{"compound": "KNa₂PuCl₆", "space_group": "R3", "method": "HSE06", "calculated E_g^dir [eV]": 3.77}